Computed values

Compound  Space group  System  Theory  Remark  Result
(10-15) hexagonal HgMoN2 surface  P63mc, no. 186  -  r²SCAN+rVV10  perhaps lowered by a distortion  surface energy 1.1 J/m2
tetragonal La2Sc2O  P4/mmm, no. 123  -  r2SCAN meta-GGA  -  surface energy of the lowest termination of the easiest face 1.05 J/m²; work function of the lowest termination of the easiest face 2.76 eV
monoclinic Cu2GaS3  Cc, no. 9  -  r2SCAN meta-GGA  -  bulk modulus 86 GPa
Ca2GeO4  Fd-3m  (100) surface  r²SCAN+rVV10  -  semilocal electron affinity 3.72 eV; semilocal ionisation energy 6.67 eV
tetragonal Hf2Pd2In  P4/mbm, no. 127  -  r2SCAN meta-GGA  -  shear modulus 59 GPa; Young's modulus 156 GPa
(100) orthorhombic ThTcGe2 surface  Pnma, no. 62  -  r²SCAN+rVV10  -  work function 3.4 eV
cubic BaZrO3  Pm-3m  interstitial Cu  r²SCAN, against HSE06's band edges  -  defect's deepest level, from the nearer band edge 2.34 eV
hexagonal SrIn2  P63/mmc, no. 194  -  r²SCAN+rVV10  -  shear modulus 34 GPa; Young's modulus 79 GPa
trigonal Ca2Au6Sb  P-3m1, no. 164  compare: mixture  BEEF-vdW  -  formation energy in BEEF-vdW -0.526 eV per atom; spread of the formation energy over BEEF-vdW's ensemble 0.104 eV per atom; spread of the energy above the mixture of its competing phases 28 meV per atom; share of the ensemble in which it lies below the mixture of its competing phases 33 %
rhombohedral Sr6P3N  R-3, no. 148  -  HSE06 hybrid DFT  -  net moment 0.0 μB/atom
monoclinic YInS3  P21/m, no. 11  neutral sulfur vacancy defect  HSE06+D3  -  change of the net moment by a vacancy 0.00 μB
La4Sb3O4  I4/mmm  -  r²SCAN+rVV10  -  energy of formation -2.7 eV/atom
MgGeAs2  I-42d  (103) surface  r2SCAN meta-GGA  -  surface energy 0.8 J/m2
monoclinic TaNb2C3  C2/m, no. 12  nitrogen dissolved at low concentration  r2SCAN meta-GGA  -  heat of solution of N on C's site -1.09 eV; heat of solution of N on C's site at saturation 0.29 eV; change of volume by one atom of N on C's site -0.7 Å³
Hf6Al2N  Fm-3m  dilute Cu solute  r2SCAN meta-GGA  -  heat of solution of Cu 0.42 eV; heat of solution of Cu at saturation 0.92 eV; change of volume by one atom of Cu -2.5 Å³; excess of the heat at saturation over that from the element 0.51 eV
NbPt  Pmma  (011) surface  r2SCAN meta-GGA  -  surface energy 2.3 J/m2
orthorhombic URh2Sn  Pnma, no. 62  -  r2SCAN meta-GGA  -  largest atomic moment 1.83 μB; magnetisation 0.00 T; size of the spin polarisation at Fermi level 0.00 %; lead of parallel spins over the best other order -4 meV per magnetic atom
monoclinic PbZrO4  P2/c, no. 13  hydrogen interstitial  the study of a defect (r²SCAN+rVV10, against HSE06's band edges, with one trapped carrier's self-interaction removed)  -  defect's formation energy in mid-gap, under the growth that favours it -0.13 eV
monoclinic Ca7HgHf12O32  Cm, no. 8  -  r2SCAN meta-GGA  -  bulk modulus 125 GPa
triclinic La5C2Br9  P-1, no. 2  -  r2SCAN meta-GGA  -  energy of formation -1.9 eV/atom
tetragonal Cd2OSe  I-42d, no. 122  potassium interstitial  a hydrogen-like model (on r²SCAN's band mass)  a hydrogen-like estimate  defect's donor level, below the conduction-band bottom 0.01 eV; defect's deepest level, from the nearer band edge 0.01 eV
tetradymite-type Sb2Te2Se  -  -  rev-vdW-DF2  -  density 5.72 g/cm³; energy above competing phases 25 meV/atom
monoclinic Ba2Mg2P3  C2/m, no. 12  -  r²SCAN+rVV10  -  elongation of the equilibrium shape 1; flatness of the equilibrium shape 1.142; share of the equilibrium shape on its main form of face 28 %; mean surface energy of the equilibrium shape 0.74 J/m²; formation energy of a 5 nm particle -0.990 eV per atom; sphericity of the equilibrium shape 0.90
monoclinic Mn15GeO4F24  Cm, no. 8  -  r²SCAN+U  -  energy of formation -2.7 eV/atom